DFT results

Q: What does DD-r2SCANH give for the V<sub>Sr</sub><sup>×</sup> defect in monoclinic SrSnO<sub>3</sub> in P2<sub>1</sub>/m, No. 11 (30-atom supercell) (remark: doubtful)?
A: The theoretical largest E<sub>g</sub> near the Fermi energy is 2.794 eV.
Experiment gives undoped SrSnO3 (perovskite, Pnma) an optical gap of 4.06 eV.

Q: What does r2SCANh give for orthorhombic YSc<sub>2</sub>InN<sub>4</sub> in Imma, No. 74?
A: The theoretical largest E<sub>g</sub> near the Fermi energy is 1.836 eV and the theoretical HOMO-LUMO energy gap ΔE<sub>HL</sub> is 1.836 eV.

Task: estimate the B3LYP result for the As<sub>Se</sub> defect in tetragonal Al<sub>2</sub>Se<sub>2</sub>Te in I4<sub>1</sub>md, No. 109 (1 in every 16 substituted).
Answer: theoretical largest E<sub>g</sub> near the Fermi energy 1.920 eV, theoretical HOMO-LUMO energy gap ΔE<sub>HL</sub> 1.491 eV, net magnetic moment of the simulation cell (spin only) 1 μB and maximum local spin moment 0.313 μB

Task: estimate the HSE06 result for the V<sub>Ag</sub><sup>×</sup> defect in rhombohedral Rb<sub>5</sub>AgSb<sub>2</sub> in R-3m, No. 166 (32-atom supercell) (remark: doubtful).
Answer: theoretical largest E<sub>g</sub> near the Fermi energy 0.626 eV and theoretical HOMO-LUMO energy gap ΔE<sub>HL</sub> 0.626 eV